| Crystal | Symmetry | Case | Theory | Remark | Result |
|---|---|---|---|---|---|
| AlCl₃-adsorbed slab of hydroxylated β-Ga₂O₃(010) with 5.8 terminal OH and 5.8 bridging OH per nm² | - | 0.73 intact molecules per nm² | HSE06-D3//r²SCAN+rVV10 | not checked against measurements; counts from the monomer, though the vapour can be largely dimers; at best metastable, as a reacted form is lower in r2SCAN+rVV10 | adsorption energy (negative if bound) -2.63 eV |
| single Ta atom on unsupported monolayer hexagonal BN with a six-atom ring hole passivated by 6 H, one per rim atom | - | at the top of the penetration barrier | r²SCAN+rVV10 | - | atom-to-midplane distance of the sheet 1.06 Å; net Bader charge of Ta 0.76 e; Hirshfeld moment on Ta 2.47 Bohr magnetons; net spin magnetization 3 Bohr magnetons; minimum Ta–H distance 1.80 Å; minimum Ta–B distance 2.21 Å |
| α-cristobalite SiO₂(101) slab terminated by 2.4 Me3SiO and 2.4 OH groups per nm² of surface | - | C atom (in C7H6O; bonded to 3 C) of reacted benzaldehyde (turned into C8H9O (with CH3 from the slab, on Si)), adsorbed at an areal density of 0.61/nm² | r²SCAN+rVV10 | one of several forms of this termination; other products may be lower | smallest bond length d(C–C) 1.39 Å; length of the longest carbon–carbon bond 1.51 Å; z coordinate relative to the highest non-hydrogen atom of the slab without adsorbate -0.3 Å |
| cleavage of the Rh(PF₃)₄–H bond in gas-phase RhH(PF₃)₄ | - | - | r²SCAN-D4//ωB97X-D3(BJ) | not checked against measurements | bond dissociation energy D_0 3.12 eV |
| hydroxyl-terminated wurtzite ZnO(0001) with bridging OH at a surface density of 5.6 nm⁻² | - | surface Zn atom (bonded to 4 O; 1.3 Å below the adsorbate-free surface's top heavy atom; one of 2 alike) beside intact adsorbed acetic acid, adsorbed at an areal density of 0.92/nm² | r²SCAN ΔSCF on r²SCAN+rVV10 geometries | the slab has an unscreened polarization field; the slab's own field lowers the top's lines by roughly 0.2 eV against the substrate's; at best metastable, as a reacted form is lower; a bond of the surface opens | Zn 2p3/2 CLS relative to the substrate component 0.41 eV; Zn 2p3/2 XPS shift due to initial-state effects, measured from the substrate's own peak 0.20 eV |
| Si-C bond breaking by acid hydrolysis (H₃O⁺, aqueous) in the Si(OH)₃-CH₃ cluster model of a low-dielectric-constant organosilicate | - | plus 3 explicit H2O, etchant conc. 1 M, proceeding directly with no adduct on a path other than the lowest found | r²SCAN-D4/SMD//B3LYP-D4 | this method missed its lab check; probably too high, as the hydronium must stay beside the bond | Gibbs free energy barrier at 25 °C (largest rise from the reactants or any preceding minimum) 174.2 kJ mol⁻¹ |
| perovskite LaInO3 | - | stress-free, space group Pnma, pseudocubic axes a ≤ b ≤ c, single domain at 0 K and fixed strain | r²SCAN+rVV10 with PBEsol's Born charges and ε∞ | not checked against measurements | secant permittivity along a between ±1 MV/cm 27.5; P_a(1 MV/cm) − P_a(0) 2.35 μC/cm²; dielectric energy density under a field of 1 MV/cm applied along a 1.19 J/cm³ |
| H₂* → 2 H* on Br-precovered Mo(110) (3.6 Br/nm²) | - | surface cell area 1.12 nm² | harmonic transition-state theory on rev-vdW-DF2 | this method missed its lab check on clean surfaces' barriers | base-10 logarithm of the forward reaction rate constant in s⁻¹ at 200 °C 13.0; base-10 logarithm of the forward reaction rate constant in s⁻¹ at 300 °C 13.0; base-10 logarithm of the forward reaction rate constant in s⁻¹ at 400 °C 13.0; 300 °C reverse rate constant per site at unit coverages, log10(k/s⁻¹) 4.9; log10(reaction probability per collision from the gas) at 300 °C, site blocking by the layer ignored 0.0 |
| wurtzite AlN with Sc on 16.7% of the cation sites | - | (0001) film at -2% biaxial strain, one quasi-random Al40Sc8N48 cell, uniform polarization reversal through the layered hexagonal structure | r2SCAN | the same calculation in r2SCAN+rVV10 missed its lab check; real films switch at far lower fields | intrinsic coercive field from max. dE/dP along the path, forward switching 39.3 MV/cm; intrinsic coercive field for backward switching, from the steepest slope of the energy path 39.4 MV/cm |
| a-Ta₂O₅ slab with 4.7 surface OH per nm² | - | reaction O-H* + MoO2Cl2 → O-MoOCl2(OH)* at a full inhibitor layer of aniline (bound by aniline + OH* → C6H6N* + H2O; 3.9 per nm²), less one molecule per cell,, 1.27 nm² supercell | r²SCAN+rVV10 | an unconfirmed saddle; one patch of a glass that a learned potential made; the slab has a lower form | q_Bader of the reacting H atom at the transition state 0.62 e; q_Bader of the reacting Mo atom at the transition state 2.50 e |
| ruthenium–platinum neutral-atom pair in isolation | - | spin treatment: unrestricted, state: lowest found | scalar-relativistic r²SCAN | - | ⟨S²⟩ value at R = 0.9 Å 2.05; ⟨S²⟩ value at R = 1 Å 2.04; ⟨S²⟩ value at R = 1.1 Å 2.01; ⟨S²⟩ value at R = 1.2 Å 2.01; ⟨S²⟩ value at R = 1.3 Å 2.01; ⟨S²⟩ value at R = 1.4 Å 2.01 |
| vanadium–antimony neutral-atom pair in isolation | - | most stable electronic state found, E = 0 for the dissociated atoms | scalar-relativistic PBE0 | not checked against measurements | interaction energy at a separation of 0.25 Å 11834.2 eV; interaction energy at a separation of 0.3 Å 7611.9 eV; interaction energy at a separation of 0.35 Å 5132.0 eV; interaction energy at a separation of 0.4 Å 3596.3 eV; interaction energy at a separation of 0.45 Å 2608.4 eV; interaction energy at a separation of 0.5 Å 1933.2 eV |
| single hydrogen atom at an oxygen vacancy site in amorphous In-Ga-Zn oxide, cation ratio In:Ga:Zn = 3:2:1 | - | one H–In bond (1.77 Å) and one H–Zn bond (1.99 Å), first O neighbour of H at 2.53 Å, defect in the -1 charge state | r2SCAN | a learned potential made the glass; this method's wavenumbers just missed their lab check | highest-frequency H vibrational mode (harmonic) 1606 cm⁻¹; H Bader charge -0.39 e |
| diamond-cubic Ge | Fd3̄m | Mn at a substitutional site, global-minimum configuration found for each charge state | r2SCAN | - | relaxation volume (charge state -1, electron reservoir at the VBM) 3.7 Å3; relaxation volume in charge state -1 with the Fermi level at the conduction band minimum -3.7 Å3; sensitivity of the defect formation energy to biaxial tensile strain in the (001) plane, charge state -1, electron chemical potential at the VBM -22 meV/%; dE_f/dε for uniaxial stress ∥ [110] (ε > 0 in tension, q = -1, E_F = E_VBM, min. over orientations) -11 meV/%; maximum strain derivative of the defect formation energy over orientations, uniaxial tension along [110], charge state -1, Fermi level at the VBM -11 meV/% |
| elementary step SiCl₂CH₃* → SiClCH₃* + Cl* on the Si-terminated (210) surface of TiSi (cell with b < c < a) | - | - | rev-vdW-DF2 | - | d_TS(Si-Cl), breaking bond 2.88 Å; imaginary frequency of the transition state (magnitude, rigid slab) 106 cm⁻¹; net Bader charge of the adsorbate at the transition state -0.82 e; ZPE correction to E_a,fwd -0.02 eV |
| clean (1̄11)-oriented slab of monoclinic HfO₂ | - | etch step SF6(g) → 3 F (each on 1 Hf) + SF3 (near the surface, with no covalent bond to it), where the SF3 is held as a cation (SF6 breaking its S-F bond), 1.31 nm² surface cell | r²SCAN+rVV10 | the path was followed in a higher electronic state | ΔE_ZPE for the reaction, from isolated reactants to product -0.14 eV |